Calculated properties

With PBEsol, we obtain for tetragonal Mo₂Rh₃ (space group I4/mmm, no. 139) a DOS within ~0.2 eV of EF of 1.180 states/eV per atom.

Calculations on tetragonal CaHfN₂ (space group I4₁/amd, no. 141) with PBEsol yield a volume of 12.7 Å3/atom.